Compound & Space group & Functional & Remark & Result \\
\hline
BaSeBr & Immm & LDA & - & mean atomic volume 33.9 A^3/atom \\
Ga2ZnSiAsP3 & Cm & PBEsol & - & mean atomic volume 20.0 A^3/atom \\
Cu2AgNi3O6 & C2/m & PBEsol & - & mean atomic volume 9.7 A^3/atom \\
IrNbSi2 & Pmc2_1 & PET-OMat-S (machine-learned potential) & - & mean atomic volume 14.8 A^3/atom \\
Cd3AgLa2 & P-6m2 & SCAN+rVV10 & - & mean atomic volume 25.5 A^3/atom \\
V2WC2 & R-3m & HSE06 & - & mean atomic volume 10.5 A^3/atom \\
Mg3HgO4 & P3m1 & PBEsol+U & doubtful: the gap is so narrow that the bands may be inverted & directional harmonic mean hole mass ⟨1/m_h*⟩⁻¹ 0.582 m_0 \\
Al2C & P-3m1 & optB86b-vdW & - & theoretical bandgap 0.00 eV \\